Relaxed structures from a DFT study of Al on Si's site near the interface of SiO2 on Si0.75Ge0.25(001) strained to Si

They can include metastable forms and reference structures, such as a clean host or a free molecule. Learned potentials proposed many of the starting structures, and made any amorphous part.

A periodic cell (AlGe20H6O69Si112, net moment 1 μB), relaxed in r2SCAN:
208
Lattice="10.8886 0 0 0 10.8886 0 0.5327 0.1803 30.2467" pbc="T T T"
O 2.827 8.195 0.155
O 8.344 2.704 0.25
Si 4.405 4.117 0.613
Si 1.666 7.101 0.582
Si 3.95 9.318 0.616
Si 1.279 1.279 0.698
Si 7.26 1.561 0.745
Si 7.459 7.37 0.747
Si 9.147 9.097 0.729
Si 9.454 3.78 0.831
Si 2.823 5.415 1.839
Si 5.593 8.2 1.935
Si 2.832 0.037 1.955
Si 5.687 2.767 2.033
Si 8.326 5.52 1.962
Si 0.102 8.201 1.955
Si 8.302 10.844 2.084
Si 0.067 2.616 2.174
Si 4.215 6.773 3.246
Si 4.223 1.4 3.305
Si 1.516 4.074 3.313
Si 1.48 9.55 3.327
Si 7.004 4.143 3.381
Si 9.71 6.802 3.364
Si 6.864 9.547 3.397
Si 9.627 1.275 3.5
Si 2.882 8.168 4.646
Si 2.889 2.754 4.703
Ge 5.545 5.443 4.735
Si 8.309 8.182 4.705
Si 8.321 2.75 4.769
Ge 0.152 5.41 4.755
Ge 0.136 10.816 4.831
Ge 5.518 10.909 4.777
Ge 1.532 1.388 6.138
Si 4.206 4.072 6.144
Ge 1.55 6.829 6.12
Ge 6.956 6.833 6.135
Si 4.168 9.496 6.127
Ge 6.942 1.402 6.163
Si 9.674 4.053 6.166
Si 9.625 9.472 6.18
Si 5.563 2.75 7.546
Si 2.885 5.438 7.536
Si 8.318 5.421 7.519
Si 0.134 8.147 7.529
Si 5.556 8.188 7.523
Si 2.858 10.865 7.528
Si 8.306 10.878 7.54
Si 0.139 2.719 7.553
Si 4.196 1.375 8.863
Si 9.649 1.363 8.908
Si 1.526 4.064 8.883
Si 6.961 4.077 8.894
Si 4.218 6.823 8.901
Si 9.666 6.786 8.872
Si 1.491 9.509 8.884
Si 6.928 9.529 8.886
Si 8.311 8.157 10.218
Si 2.893 2.731 10.271
Si 8.313 2.736 10.297
Ge 5.589 5.433 10.294
Ge 11.02 5.397 10.274
Si 2.863 8.188 10.278
Ge 5.539 10.903 10.27
Ge 11.006 10.852 10.299
Si 9.606 9.466 11.648
Ge 1.537 1.37 11.676
Ge 6.901 1.411 11.703
Si 4.228 4.061 11.689
Si 9.668 4.059 11.701
Ge 1.523 6.787 11.677
Ge 6.997 6.826 11.692
Si 4.177 9.558 11.677
Si 10.942 8.092 13.022
Si 5.581 8.23 13
Si 8.236 10.816 12.997
Si 11.05 2.713 13.066
Si 2.923 5.422 13.075
Si 8.359 5.429 13.105
Si 2.86 10.89 13.128
Si 5.549 2.777 13.167
Si 9.605 1.292 14.262
Si 1.419 9.432 14.318
Si 1.55 4.07 14.419
Si 4.29 6.877 14.361
Si 6.898 9.517 14.44
Si 4.182 1.404 14.543
Si 6.993 4.137 14.499
Si 9.66 6.792 14.526
Si 10.887 10.74 15.609
Si 8.381 2.661 15.719
Si 2.821 8.142 15.677
Ge 5.806 5.75 15.842
Si 8.291 8.219 15.835
Si 3.033 2.958 15.931
Ge 11.115 5.42 15.871
Ge 5.574 10.905 15.899
O 1.075 0.888 16.288
Si 10.092 3.607 17.008
Si 7.272 1.174 17.149
Si 4.243 4.577 17.058
Si 3.963 9.586 17.082
Si 1.864 6.598 17.166
Si 9.425 9.764 17.17
O 2.338 2.612 17.429
Si 0.83 1.986 17.462
Ge 6.98 7.154 17.536
O 3.081 5.588 17.597
O 8.348 10.932 17.616
H 3.028 10.514 17.776
O 5.011 3.943 18.335
H 9.647 3.95 18.368
O 6.761 1.977 18.468
O 1.264 7.269 18.46
O 9.973 9.046 18.476
Si 5.358 8.557 18.614
O 0.368 1.184 18.784
Si 6.298 3.382 19.127
O 7.53 4.429 19.145
O 9.598 6.292 19.205
Al 10.691 7.667 19.293
Si 8.059 5.959 19.408
O 5.911 9.882 19.431
O 4.79 7.531 19.765
Si 10.943 1.258 20.374
O 5.812 3.12 20.628
O 9.345 1.208 20.7
O 0.656 2.672 20.85
O 11.116 8.175 20.891
Si 5.651 10.43 20.943
O 4.64 0.797 21.034
O 7.708 6.285 20.976
O 0.731 10.856 21.08
O 3.234 2.984 21.274
Si 4.582 7.684 21.373
Si 4.689 2.351 21.492
O 7.06 10.918 21.529
O 1.586 5.029 21.59
O 3.05 7.325 21.716
Si 10.978 9.502 21.741
Si 8.603 0.315 21.845
Si 1.749 3.409 21.773
O 4.981 9.207 21.777
O 9.39 9.81 21.996
O 5.505 6.67 22.219
Si 7 6.098 22.417
Si 2.303 6.141 22.519
O 6.975 4.543 22.9
O 5.189 2.53 23.027
O 8.657 1.117 23.247
O 0.798 9.32 23.197
O 1.435 2.914 23.278
O 3.43 5.294 23.333
O 1.33 6.76 23.64
O 7.687 6.961 23.607
Si 6.17 3.515 23.864
H 1.899 3.317 24.018
Si 0.653 8.1 24.232
O 10.004 7.748 24.489
Si 8.057 1.253 24.726
O 7.14 2.588 24.771
O 5.295 4.405 24.899
Si 3.877 5.164 24.863
Si 8.572 7.221 24.93
O 7.196 10.807 25.122
O 2.712 4.241 25.529
O 4.002 6.609 25.568
O 1.311 8.513 25.641
O 9.302 1.454 25.746
O 8.712 5.817 25.753
O 7.946 8.365 25.908
O 5.434 8.848 25.932
H 2.769 10.565 26.02
Si 6.884 9.567 26.125
O 0.75 2.693 26.387
Si 4.542 7.686 26.646
Si 2.133 9.423 26.686
Si 2.025 3.58 26.826
Si 10.145 2.243 26.863
O 9.359 3.62 27.231
Si 8.967 5.198 27.221
O 3.281 8.445 27.327
O 3.119 2.635 27.547
O 5.298 4.165 27.649
O 6.927 10.2 27.629
O 5.414 6.85 27.744
O 1.629 4.785 27.822
O 1.131 9.993 27.83
O 10.179 6.042 27.928
O 5.367 1.46 27.971
O 10.339 1.198 28.099
O 7.61 5.369 28.078
Si 4.564 2.836 28.231
Si 6.024 5.463 28.316
Si 6.162 0.245 28.7
Si 0.581 5.547 28.775
Si 11.011 10.785 28.805
O 9.905 9.746 29.399
O 1.386 6.752 29.498
O 5.121 10.206 29.533
H 7.707 7.318 29.561
O 7.233 0.945 29.685
O 4.402 3.134 29.824
H 2.337 2.377 29.931
O 10.928 4.481 29.859
O 5.753 5.386 29.927
O 0.896 0.36 30.149

A periodic cell (AlGe20H6O69Si112, charge -1), relaxed in r2SCAN:
208
Lattice="10.8886 0 0 0 10.8886 0 0.5327 0.1803 30.2467" pbc="T T T"
O 2.826 8.192 0.157
O 8.341 2.703 0.253
Si 4.406 4.114 0.63
Si 1.667 7.098 0.597
Si 3.948 9.315 0.63
Si 1.281 1.281 0.714
Si 9.149 9.096 0.746
Si 7.259 1.559 0.759
Si 9.45 3.777 0.844
Si 7.46 7.372 0.761
Si 2.822 5.412 1.848
Si 5.59 8.199 1.944
Si 2.832 0.035 1.965
Si 5.688 2.765 2.044
Si 8.326 5.519 1.971
Si 0.103 8.197 1.965
Si 8.3 10.844 2.093
Si 0.06 2.613 2.185
Si 4.223 1.398 3.32
Si 1.514 4.071 3.325
Si 4.215 6.769 3.26
Si 1.479 9.547 3.341
Si 7.005 4.142 3.396
Si 9.71 6.799 3.377
Si 6.863 9.546 3.409
Si 9.625 1.271 3.516
Si 2.888 2.753 4.71
Ge 5.544 5.439 4.744
Si 2.881 8.166 4.652
Si 8.308 8.181 4.711
Si 8.321 2.748 4.777
Ge 0.151 5.408 4.764
Ge 0.135 10.814 4.84
Ge 5.517 10.906 4.787
Ge 1.55 6.829 6.132
Ge 6.957 6.831 6.146
Si 4.166 9.493 6.139
Ge 1.532 1.387 6.151
Ge 6.942 1.403 6.175
Si 4.203 4.069 6.157
Si 9.673 4.05 6.179
Si 9.622 9.47 6.191
Si 2.883 5.438 7.541
Si 8.316 5.42 7.523
Si 11.018 8.147 7.533
Si 5.555 8.186 7.528
Si 2.856 10.864 7.532
Si 8.304 10.878 7.546
Si 0.138 2.717 7.558
Si 5.56 2.749 7.552
Si 4.198 1.369 8.873
Si 9.65 1.359 8.919
Si 1.527 4.061 8.894
Si 6.962 4.074 8.903
Si 4.219 6.819 8.911
Si 9.668 6.781 8.882
Si 1.49 9.506 8.892
Si 6.929 9.526 8.895
Si 8.312 8.154 10.218
Si 2.893 2.727 10.271
Si 8.313 2.735 10.296
Ge 5.588 5.429 10.296
Ge 11.02 5.394 10.275
Si 2.863 8.187 10.277
Ge 11.006 10.849 10.301
Ge 5.538 10.899 10.273
Ge 1.543 1.363 11.684
Ge 6.908 1.401 11.709
Si 4.231 4.053 11.695
Si 9.673 4.053 11.707
Ge 1.528 6.782 11.682
Ge 7.001 6.821 11.697
Si 4.18 9.55 11.685
Si 9.609 9.458 11.653
Si 10.947 8.087 13.02
Si 5.581 8.223 12.996
Si 8.238 10.808 12.996
Si 11.049 2.708 13.059
Si 2.925 5.415 13.072
Si 8.363 5.427 13.1
Si 2.864 10.885 13.13
Si 5.552 2.77 13.164
Si 9.62 1.271 14.264
Si 1.427 9.42 14.324
Si 1.558 4.054 14.419
Si 4.298 6.864 14.363
Si 6.904 9.502 14.441
Si 4.193 1.394 14.549
Si 7.001 4.129 14.496
Si 9.666 6.786 14.527
Si 10.899 10.73 15.613
Si 8.386 2.648 15.704
Si 2.828 8.13 15.674
Ge 5.81 5.733 15.84
Si 8.302 8.216 15.834
Si 3.037 2.949 15.927
Ge 11.121 5.412 15.86
Ge 5.583 10.895 15.896
O 1.09 0.877 16.295
Si 10.094 3.598 16.994
Si 4.247 4.565 17.048
Si 7.284 1.162 17.141
Si 3.971 9.573 17.082
Si 1.871 6.584 17.159
Si 9.438 9.755 17.162
O 2.34 2.611 17.432
Si 0.833 1.985 17.454
Ge 6.985 7.145 17.526
O 3.087 5.576 17.6
O 8.361 10.926 17.62
H 3.036 10.5 17.778
O 5.013 3.934 18.335
H 9.643 3.94 18.352
O 6.77 1.968 18.463
O 1.27 7.251 18.459
O 9.975 9.036 18.479
Si 5.364 8.541 18.605
O 0.373 1.19 18.786
Si 6.304 3.373 19.117
O 7.533 4.42 19.153
O 9.604 6.277 19.219
Al 10.694 7.654 19.282
Si 8.059 5.956 19.397
O 5.921 9.863 19.437
O 4.796 7.52 19.77
Si 10.943 1.251 20.369
O 5.818 3.105 20.622
O 9.344 1.201 20.703
O 0.655 2.659 20.869
O 11.122 8.161 20.886
Si 5.653 10.417 20.94
O 4.64 0.785 21.033
O 7.704 6.283 20.973
O 0.728 10.846 21.075
O 3.237 2.976 21.275
Si 4.586 7.676 21.372
Si 4.694 2.34 21.484
O 7.057 10.913 21.536
O 1.588 5.017 21.599
O 3.053 7.316 21.722
Si 10.976 9.489 21.73
Si 8.603 0.303 21.842
Si 1.754 3.398 21.779
O 4.981 9.199 21.782
O 9.387 9.795 21.986
O 5.506 6.666 22.23
Si 7.003 6.094 22.412
Si 2.305 6.134 22.522
O 6.977 4.539 22.9
O 5.192 2.522 23.021
O 0.792 9.314 23.19
O 8.665 1.097 23.25
O 1.45 2.904 23.289
O 3.429 5.289 23.341
O 1.327 6.755 23.64
O 7.695 6.953 23.606
Si 6.172 3.507 23.859
H 1.916 3.312 24.025
Si 0.653 8.097 24.229
O 10.006 7.747 24.501
Si 8.062 1.245 24.727
O 7.145 2.58 24.762
O 5.295 4.391 24.898
Si 3.882 5.157 24.869
Si 8.572 7.216 24.933
O 7.198 10.803 25.13
O 2.715 4.239 25.54
O 4.012 6.602 25.573
O 1.321 8.515 25.632
O 9.306 1.453 25.745
O 8.715 5.813 25.757
O 7.942 8.359 25.91
O 5.433 8.846 25.942
H 2.777 10.561 26.033
Si 6.884 9.564 26.135
O 0.753 2.691 26.395
Si 4.544 7.68 26.655
Si 2.134 9.418 26.69
Si 2.027 3.578 26.838
Si 10.147 2.239 26.868
O 9.359 3.616 27.23
Si 8.97 5.195 27.227
O 3.277 8.434 27.33
O 3.123 2.631 27.555
O 6.928 10.197 27.638
O 5.3 4.161 27.653
O 1.629 4.782 27.831
O 5.416 6.845 27.751
O 1.123 9.986 27.826
O 10.183 6.037 27.93
O 5.368 1.455 27.976
O 10.338 1.19 28.099
O 7.61 5.366 28.08
Si 4.568 2.832 28.243
Si 6.025 5.457 28.328
Si 6.161 0.241 28.713
Si 0.581 5.543 28.789
Si 11.013 10.781 28.813
O 9.909 9.746 29.41
O 1.386 6.748 29.507
O 5.119 10.2 29.539
H 7.71 7.321 29.572
O 7.233 0.945 29.692
O 4.408 3.131 29.831
O 10.921 4.474 29.863
O 5.756 5.38 29.934
H 2.34 2.387 29.954
O 0.913 0.364 30.141

A periodic cell (AlGe20H6O69Si112, charge -1), relaxed in HSE06:
208
Lattice="10.8886 0 0 0 10.8886 0 0.5327 0.1803 30.2467" pbc="T T T"
O 2.831 8.189 0.182
O 8.334 2.709 0.28
Si 4.41 4.123 0.635
Si 1.672 7.094 0.613
Si 3.949 9.313 0.649
Si 1.284 1.275 0.723
Si 7.255 1.562 0.774
Si 7.468 7.376 0.787
Si 9.157 9.103 0.762
Si 9.445 3.779 0.865
Si 2.831 5.418 1.862
Si 2.824 0.027 1.98
Si 8.326 5.52 1.993
Si 0.106 8.195 1.977
Si 5.594 8.2 1.959
Si 5.682 2.766 2.051
Si 8.3 10.847 2.103
Si 0.063 2.61 2.19
Si 4.217 1.399 3.324
Si 1.518 4.07 3.327
Si 4.218 6.774 3.271
Si 7 4.141 3.403
Si 9.71 6.802 3.387
Si 1.478 9.542 3.354
Si 6.866 9.548 3.416
Si 9.625 1.274 3.523
Si 2.888 2.755 4.714
Si 2.883 8.166 4.659
Si 8.309 8.184 4.714
Si 8.32 2.751 4.779
Ge 0.154 5.407 4.766
Ge 5.543 5.44 4.751
Ge 0.133 10.814 4.845
Ge 5.515 10.909 4.788
Ge 1.551 6.829 6.134
Ge 6.958 6.833 6.148
Si 4.165 9.494 6.141
Ge 1.531 1.39 6.152
Ge 6.941 1.405 6.175
Si 4.201 4.07 6.16
Si 9.672 4.051 6.178
Si 9.62 9.47 6.194
Si 5.559 2.751 7.549
Si 2.882 5.438 7.541
Si 8.318 5.421 7.52
Si 11.016 8.148 7.53
Si 5.554 8.189 7.526
Si 2.856 10.865 7.53
Si 8.303 10.88 7.544
Si 0.135 2.719 7.556
Si 4.197 1.372 8.865
Si 9.647 1.362 8.912
Si 1.526 4.062 8.888
Si 6.963 4.075 8.895
Si 4.217 6.823 8.906
Si 9.666 6.783 8.874
Si 1.489 9.506 8.884
Si 6.928 9.528 8.889
Si 8.311 8.156 10.206
Si 2.893 2.729 10.259
Si 8.31 2.737 10.287
Ge 5.587 5.431 10.285
Ge 11.019 5.398 10.266
Si 2.86 8.19 10.267
Ge 5.537 10.902 10.265
Ge 11.004 10.851 10.289
Si 9.607 9.46 11.639
Ge 1.542 1.365 11.669
Ge 6.905 1.405 11.702
Si 4.229 4.054 11.68
Si 9.669 4.056 11.693
Ge 1.526 6.786 11.675
Ge 6.998 6.825 11.684
Si 4.175 9.554 11.671
Si 11.045 2.711 13.037
Si 10.944 8.096 13.009
Si 5.575 8.227 12.978
Si 8.238 10.806 12.982
Si 2.927 5.417 13.056
Si 8.359 5.43 13.082
Si 2.862 10.887 13.115
Si 5.545 2.774 13.151
Si 9.623 1.274 14.24
Si 4.296 6.869 14.343
Si 1.427 9.428 14.312
Si 1.554 4.055 14.392
Si 6.897 9.503 14.42
Si 4.185 1.397 14.532
Si 6.995 4.134 14.473
Si 9.657 6.793 14.504
Si 10.893 10.735 15.594
Si 8.383 2.649 15.668
Si 2.829 8.132 15.655
Ge 11.119 5.417 15.821
Ge 5.809 5.741 15.82
Si 8.285 8.213 15.812
Si 3.023 2.95 15.905
Ge 5.579 10.896 15.874
O 1.069 0.87 16.306
Si 10.084 3.61 16.951
Si 4.239 4.567 17.018
Si 7.283 1.17 17.109
Si 1.864 6.582 17.129
Si 3.972 9.574 17.065
Si 9.422 9.753 17.126
Si 0.817 2 17.439
O 2.323 2.619 17.403
Ge 6.978 7.146 17.518
O 3.08 5.576 17.567
O 8.357 10.931 17.581
H 3.035 10.502 17.752
O 5.016 3.939 18.298
H 9.617 3.974 18.297
O 6.774 1.986 18.423
O 1.252 7.244 18.421
O 9.965 9.029 18.431
Si 5.358 8.548 18.599
O 0.352 1.244 18.789
Si 6.297 3.379 19.089
O 7.523 4.426 19.147
O 9.595 6.285 19.215
Al 10.686 7.661 19.25
Si 8.055 5.957 19.395
O 5.909 9.869 19.428
O 4.794 7.533 19.768
Si 10.93 1.282 20.371
O 5.795 3.102 20.586
O 9.335 1.228 20.715
O 11.127 8.191 20.841
O 0.642 2.68 20.888
Si 5.647 10.424 20.929
O 4.631 0.787 21.022
O 7.706 6.278 20.971
O 0.716 10.87 21.055
O 3.226 2.975 21.275
Si 4.591 7.688 21.369
Si 4.684 2.342 21.464
O 7.051 10.922 21.519
O 1.595 5.026 21.613
O 3.064 7.319 21.72
Si 10.969 9.507 21.694
Si 8.595 0.307 21.832
Si 1.751 3.408 21.789
O 4.978 9.211 21.776
O 9.379 9.799 21.941
O 5.521 6.692 22.229
Si 7.009 6.103 22.412
Si 2.307 6.149 22.527
O 6.959 4.552 22.901
O 5.195 2.526 22.994
O 0.773 9.33 23.157
O 8.658 1.064 23.257
O 1.457 2.914 23.297
O 3.422 5.311 23.357
O 1.32 6.784 23.624
O 7.716 6.947 23.606
Si 6.16 3.506 23.845
H 1.909 3.331 24.034
Si 0.65 8.128 24.21
O 10.01 7.776 24.51
Si 8.055 1.245 24.727
O 7.138 2.578 24.737
O 5.273 4.364 24.894
Si 3.877 5.157 24.879
Si 8.581 7.231 24.935
O 7.19 10.815 25.157
O 2.699 4.258 25.552
O 4.035 6.595 25.584
O 1.336 8.564 25.596
O 9.3 1.475 25.737
O 8.736 5.837 25.768
O 7.936 8.372 25.903
O 5.431 8.847 25.967
H 2.798 10.585 26.07
Si 6.879 9.571 26.151
O 0.753 2.692 26.407
Si 4.542 7.678 26.668
Si 2.136 9.431 26.688
Si 2.023 3.583 26.848
Si 10.143 2.245 26.866
O 9.362 3.626 27.23
Si 8.978 5.205 27.233
O 3.263 8.426 27.321
O 3.131 2.646 27.554
O 5.319 4.158 27.665
O 6.917 10.201 27.654
O 5.404 6.842 27.77
O 1.109 9.979 27.817
O 1.619 4.771 27.853
O 10.188 6.037 27.949
O 5.359 1.457 28.005
O 10.327 1.182 28.085
O 7.614 5.383 28.075
Si 4.57 2.842 28.253
Si 6.032 5.46 28.337
Si 6.157 0.244 28.734
Si 0.58 5.539 28.81
Si 11.011 10.783 28.808
O 9.917 9.752 29.429
O 1.394 6.734 29.53
H 7.723 7.315 29.601
O 5.123 10.205 29.567
O 7.228 0.949 29.709
O 4.395 3.156 29.834
O 10.911 4.483 29.886
O 5.77 5.378 29.942
H 2.377 2.383 29.988
O 0.922 0.381 30.119

A periodic cell (AlGe20H6O69Si112, net moment 1 μB), relaxed in HSE06:
208
Lattice="10.8886 0 0 0 10.8886 0 0.5327 0.1803 30.2467" pbc="T T T"
O 2.833 8.191 0.185
O 8.337 2.711 0.284
Si 4.411 4.125 0.637
Si 1.674 7.098 0.612
Si 3.952 9.316 0.648
Si 1.283 1.275 0.723
Si 7.259 1.564 0.773
Si 7.469 7.375 0.785
Si 9.156 9.102 0.76
Si 9.449 3.781 0.865
Si 2.832 5.42 1.862
Si 2.826 0.029 1.979
Si 8.327 5.522 1.991
Si 0.106 8.197 1.974
Si 5.596 8.201 1.957
Si 5.684 2.767 2.05
Si 8.302 10.848 2.101
Si 0.067 2.613 2.191
Si 4.219 1.4 3.321
Si 1.521 4.073 3.326
Si 4.22 6.776 3.268
Si 1.48 9.543 3.35
Si 7.003 4.142 3.4
Si 9.712 6.803 3.383
Si 6.867 9.548 3.413
Si 9.628 1.274 3.519
Si 2.89 2.756 4.71
Ge 5.544 5.44 4.747
Si 2.884 8.168 4.654
Si 8.31 8.184 4.709
Si 8.323 2.751 4.774
Ge 0.154 5.407 4.761
Ge 0.134 10.813 4.841
Ge 5.516 10.909 4.783
Ge 1.533 1.389 6.145
Ge 1.552 6.829 6.128
Ge 6.959 6.833 6.142
Si 4.166 9.495 6.135
Ge 6.942 1.404 6.168
Si 4.204 4.07 6.156
Si 9.675 4.051 6.172
Si 9.62 9.469 6.19
Si 0.137 2.717 7.547
Si 5.562 2.75 7.542
Si 2.883 5.438 7.534
Si 8.319 5.419 7.512
Si 11.017 8.146 7.523
Si 5.554 8.188 7.517
Si 2.857 10.865 7.523
Si 8.302 10.878 7.536
Si 4.197 1.373 8.858
Si 9.648 1.36 8.901
Si 1.528 4.059 8.878
Si 6.966 4.073 8.887
Si 4.217 6.824 8.896
Si 9.667 6.781 8.866
Si 1.489 9.506 8.874
Si 6.927 9.526 8.88
Si 8.311 8.154 10.194
Si 2.893 2.73 10.251
Si 8.314 2.732 10.275
Ge 5.587 5.429 10.27
Ge 11.02 5.392 10.255
Si 2.858 8.19 10.255
Ge 11.004 10.85 10.278
Ge 5.536 10.901 10.254
Si 9.607 9.457 11.626
Ge 1.541 1.362 11.658
Ge 6.906 1.403 11.688
Si 9.672 4.048 11.68
Si 4.232 4.056 11.667
Ge 1.526 6.783 11.659
Ge 6.999 6.822 11.669
Si 4.17 9.554 11.657
Si 11.052 2.708 13.031
Si 2.929 5.418 13.04
Si 10.941 8.09 12.99
Si 5.571 8.224 12.954
Si 8.24 10.804 12.967
Si 5.547 2.773 13.134
Si 8.359 5.419 13.06
Si 2.858 10.888 13.103
Si 9.605 1.287 14.23
Si 4.288 6.88 14.331
Si 1.43 9.413 14.293
Si 1.555 4.069 14.382
Si 6.876 9.514 14.4
Si 4.194 1.395 14.513
Si 7.004 4.124 14.46
Si 9.666 6.767 14.483
Si 10.864 10.71 15.547
Si 8.383 2.651 15.677
Si 2.827 8.134 15.655
Ge 11.118 5.41 15.827
Ge 5.838 5.766 15.781
Si 8.222 8.143 15.752
Si 3.026 2.949 15.877
Ge 5.567 10.893 15.871
O 1.013 0.791 16.352
Si 10.094 3.597 16.957
Si 4.25 4.582 17.032
Si 7.265 1.172 17.105
Si 1.86 6.587 17.128
Si 3.959 9.582 17.066
Si 9.364 9.714 17.128
Si 0.818 1.975 17.446
O 2.332 2.583 17.362
O 3.084 5.579 17.557
Ge 6.974 7.151 17.582
O 8.333 10.909 17.559
H 3.026 10.515 17.749
O 5.038 3.948 18.288
H 9.631 3.96 18.304
O 6.774 1.982 18.425
O 1.258 7.25 18.421
O 9.948 8.993 18.401
Si 5.334 8.578 18.623
O 0.362 1.259 18.812
Si 6.304 3.372 19.104
O 7.532 4.42 19.148
O 9.605 6.28 19.213
Al 10.697 7.655 19.265
Si 8.077 5.935 19.437
O 5.894 9.896 19.433
O 4.785 7.546 19.772
Si 10.935 1.302 20.398
O 5.789 3.103 20.589
O 9.338 1.242 20.723
O 11.129 8.219 20.835
O 0.643 2.704 20.899
Si 5.646 10.44 20.948
O 4.624 0.796 21.037
O 7.733 6.26 20.998
O 0.722 10.888 21.075
O 3.227 2.993 21.276
Si 4.593 7.693 21.383
Si 4.678 2.351 21.482
O 7.056 10.936 21.513
O 1.597 5.043 21.627
O 3.067 7.328 21.731
Si 10.972 9.523 21.711
Si 8.598 0.322 21.846
Si 1.755 3.425 21.806
O 4.989 9.214 21.782
O 9.381 9.813 21.945
O 5.532 6.687 22.213
Si 7.014 6.097 22.438
Si 2.314 6.159 22.548
O 6.959 4.546 22.914
O 5.194 2.532 23.005
O 0.777 9.334 23.167
O 8.656 1.079 23.266
O 1.466 2.919 23.308
O 3.434 5.319 23.366
O 1.329 6.795 23.642
O 7.708 6.952 23.624
Si 6.16 3.505 23.867
H 1.908 3.332 24.054
Si 0.649 8.135 24.227
O 10.006 7.779 24.502
Si 8.056 1.246 24.742
O 7.135 2.575 24.754
O 5.274 4.369 24.908
Si 3.877 5.16 24.894
Si 8.584 7.234 24.951
O 7.194 10.811 25.156
O 2.696 4.257 25.552
O 4.032 6.598 25.595
O 1.324 8.574 25.614
O 9.303 1.473 25.747
O 8.743 5.837 25.774
O 7.943 8.374 25.917
O 5.436 8.846 25.969
H 2.796 10.592 26.07
Si 6.882 9.572 26.158
O 0.753 2.694 26.412
Si 4.543 7.684 26.677
Si 2.137 9.442 26.699
Si 10.145 2.248 26.876
Si 2.023 3.584 26.853
O 9.361 3.627 27.236
Si 8.979 5.206 27.241
O 3.265 8.435 27.327
O 3.131 2.649 27.559
O 5.316 4.165 27.671
O 6.918 10.207 27.657
O 5.405 6.849 27.779
O 1.119 9.992 27.833
O 1.621 4.777 27.853
O 5.361 1.464 28.009
O 10.187 6.039 27.957
O 10.329 1.188 28.097
O 7.613 5.386 28.078
Si 4.569 2.846 28.257
Si 6.032 5.465 28.342
Si 6.158 0.25 28.735
Si 0.583 5.542 28.812
Si 11.009 10.787 28.817
O 9.914 9.75 29.428
O 1.396 6.738 29.532
H 7.723 7.315 29.6
O 5.125 10.209 29.569
O 7.23 0.951 29.712
O 4.393 3.159 29.84
O 10.92 4.485 29.892
O 5.773 5.381 29.949
H 2.372 2.374 29.977
O 0.906 0.378 30.142
